Within r²SCAN, Zn2GeSiAs4 (I-4) is found to have a static dielectric constant κ of 13.7.
Cu5Ge (R32) was studied in GGA-PBEsol, where its bulk modulus B0 equals 156 GPa.
a Ba2GeAs2(11-1) slab (P2_1/c) was studied in r²SCAN, where its ionization potential equals 3.05 eV.
Within r2SCAN's bands fitted to HSE06's (with spin-orbit coupling), chalcopyrite CdSnP2 (I-42d) (temperature: 600, bands: hse06, doping: 21) is found to have a signed HSE06+SOC energy gap of the underlying bands (negative = overlap) of 1.18 eV.